Calculated properties

Sr2Ag4ZnSn3 (space group P-4m2) by r²SCAN → nearest neighbours (Ag–Sn) 2.71 Å, nearest neighbours (Ag–Zn) 2.73 Å, nearest neighbours (Sr–Sn) 3.51 Å